a-Co0.56P0.21Zr0.12B0.11 was studied in r2SCAN meta-GGA (remark: a learned potential made the glass; the density missed its lab check), where its mean coordination by solid-angle shells equals 11.145 and its mean bond length by solid-angle shells equals 2.503 Å. a-Ti0.55Zr0.18B0.16Ir0.11 was studied in r2SCAN meta-GGA (remark: a learned potential made the glass; the density missed its lab check), where its mean coordination by solid-angle shells equals 11.997 and its mean bond length by solid-angle shells equals 2.829 Å. amorphous Co58Fe27Y15 was studied in r2SCAN meta-GGA (remark: a learned potential made the glass; the density missed its lab check), where its mean coordination by solid-angle shells equals 12.310 and its mean bond length by solid-angle shells equals 2.697 Å. a-Fe0.71B0.19W0.1 was studied in r2SCAN meta-GGA (remark: a learned potential made the glass; the density missed its lab check), where its mean coordination by solid-angle shells equals 12.310 and its mean bond length by solid-angle shells equals 2.503 Å. Within r2SCAN meta-GGA, a-Co0.83Nb0.06Ta0.06Zr0.05 (remark: a learned potential made the glass; the density missed its lab check) is found to have a mean coordination by solid-angle shells of 12.575 and a mean bond length by solid-angle shells of 2.598 Å. a-Zr0.55Hf0.26Si0.12B0.07 was studied in r2SCAN meta-GGA (remark: a learned potential made the glass; the density missed its lab check), where its mean coordination by solid-angle shells equals 11.810 and its mean bond length by solid-angle shells equals 3.079 Å. a-Ni0.8Ta0.09P0.06Al0.05 was studied in r2SCAN meta-GGA (remark: a learned potential made the glass; the density missed its lab check), where its mean coordination by solid-angle shells equals 12.130 and its mean bond length by solid-angle shells equals 2.513 Å. Within r2SCAN meta-GGA, amorphous Co76P17Zr7 (remark: a learned potential made the glass; the density missed its lab check) is found to have a mean coordination by solid-angle shells of 12.033 and a mean bond length by solid-angle shells of 2.535 Å. Within r2SCAN meta-GGA, a-Co0.73B0.22Zr0.05 (remark: a learned potential made the glass; the density missed its lab check) is found to have a mean coordination by solid-angle shells of 11.975 and a mean bond length by solid-angle shells of 2.427 Å. melt-quenched amorphous Zr-B (40 at.% B, balance Zr) was studied in r2SCAN meta-GGA (remark: a learned potential made the glass; the density missed its lab check), where its mean coordination by solid-angle shells equals 11.090 and its mean bond length by solid-angle shells equals 2.813 Å. a-Mo0.63B0.27Zr0.1 was studied in r2SCAN meta-GGA (remark: a learned potential made the glass; the density missed its lab check), where its mean coordination by solid-angle shells equals 11.897 and its mean bond length by solid-angle shells equals 2.727 Å. Within r2SCAN meta-GGA, amorphous Ni78Zr22 (remark: a learned potential made the glass; the density missed its lab check) is found to have a mean coordination by solid-angle shells of 11.940 and a mean bond length by solid-angle shells of 2.61 Å.